{"compound": "BaAlP2O8", "space_group": "P-3m1", "method": "LAK", "mean density of states in a window of roughly ±0.4 eV centred on E_F [states/eV per atom]": 0.499}
{"compound": "hexagonal MgLaAg intermetallic", "space_group": "P-62m", "method": "BEEF-vdW", "mean density of states in a window of roughly ±0.4 eV centred on E_F [states/eV per atom]": 1.042}
{"compound": "orthorhombic hafnium tantalum platinum silicide (HfTaPt2Si2)", "space_group": "Pmn21", "method": "DFT (LDA)", "mean density of states in a window of roughly ±0.4 eV centred on E_F [states/eV per atom]": 0.441, "HfPtSi–TaPtSi mixing energy (Pnma endmembers as reference) [meV atom⁻¹]": 4.661}
{"compound": "rhombohedral Ti3Al2 intermetallic", "space_group": "R-3m", "system": "neutral carbon interstitial (C_{i}), 35-atom supercell", "method": "DFT (LDA)", "mean density of states in a window of roughly ±0.4 eV centred on E_F [states/eV per atom]": 0.967, "electron spin polarization in an energy window around E_F [%]": -0.10, "total magnetic moment per cell [Bohr magnetons]": 5.055, "maximum site-projected spin moment [Bohr magnetons]": 0.567}
{"compound": "CoCu8", "space_group": "Immm", "method": "DFT (r2SCAN)", "mean density of states in a window of roughly ±0.4 eV centred on E_F [states/eV per atom]": 0.342, "electron spin polarization in an energy window around E_F [%]": -15.43, "maximum site-projected spin moment [Bohr magnetons]": 1.810}
{"compound": "orthorhombic Cu2GeSe3", "space_group": "Imm2", "system": "gallium on the germanium site (GaGe), site fraction 1/5", "method": "DFT (r2SCAN)", "mean density of states in a window of roughly ±0.4 eV centred on E_F [states/eV per atom]": 0.240}
{"compound": "rhombohedral PtAgCu2 intermetallic", "space_group": "R-3m", "system": "cobalt on the platinum site (CoPt), 25% Co-doped", "method": "DFT (r2SCAN)", "mean density of states in a window of roughly ±0.4 eV centred on E_F [states/eV per atom]": 0.383, "electron spin polarization in an energy window around E_F [%]": -15.76, "total magnetic moment per cell [Bohr magnetons]": 1.81, "maximum site-projected spin moment [Bohr magnetons]": 2.030}
{"compound": "tetragonal Y2Au2Pb intermetallic", "space_group": "P42/mnm", "system": "(100) slab, slab thickness = 4.0 Å", "method": "DFT-PBEsol", "mean density of states in a window of roughly ±0.4 eV centred on E_F [states/eV per atom]": 0.746}
{"compound": "trigonal ytterbium zinc arsenide (YbZn2As2)", "space_group": "P-3m1", "system": "neutral arsenic-site vacancy (VAs), 30-atom supercell", "method": "rSCAN", "remark": "doubtful", "mean density of states in a window of roughly ±0.4 eV centred on E_F [states/eV per atom]": 0.153}
{"compound": "monoclinic vanadium tungsten molybdenum silicide (V2WMoSi8)", "space_group": "P2/m", "system": "titanium on the vanadium site (Ti_{V}) (site 2 of 2), site fraction 1/4", "method": "TM", "mean density of states in a window of roughly ±0.4 eV centred on E_F [states/eV per atom]": 0.320}
{"compound": "ZrNbMoN3", "space_group": "P-3m1", "system": "Sn substituting for Mo, 1 in 8", "method": "v2-sregTM", "mean density of states in a window of roughly ±0.4 eV centred on E_F [states/eV per atom]": 0.395}
{"compound": "Mo2Si5C7", "space_group": "R3m", "system": "In substituting for Mo (site 2 of 2), 25% In", "method": "DFT (r2SCAN)", "mean density of states in a window of roughly ±0.4 eV centred on E_F [states/eV per atom]": 0.209}
{"compound": "Y8InSn5", "space_group": "I-4", "system": "neutral Y interstitial, 28-atom cell", "method": "DFT (r2SCAN)", "remark": "doubtful: the average over energy may be far from the value at the Fermi level itself, and can even change the other way", "mean density of states in a window of roughly ±0.4 eV centred on E_F [states/eV per atom]": 0.515}
{"compound": "tetragonal Ba4LiAg3Cu4As8", "space_group": "I-42m", "method": "DFT (r2SCAN)", "mean density of states in a window of roughly ±0.4 eV centred on E_F [states/eV per atom]": 0.380, "BaAgCuAs2–BaLiCuAs2 mixing energy (P4/nmm endmembers as reference) [meV atom⁻¹]": -6.258}
{"compound": "tetragonal SrCuIn3 intermetallic", "space_group": "I4mm", "system": "barium on the strontium site (BaSr), site fraction 1/5", "method": "DFT (r2SCAN)", "mean density of states in a window of roughly ±0.4 eV centred on E_F [states/eV per atom]": 0.381}
{"compound": "TaNb2C2", "space_group": "R-3m", "system": "Sc substituting for Nb, 1 in 14", "method": "HISS", "mean density of states in a window of roughly ±0.4 eV centred on E_F [states/eV per atom]": 0.252}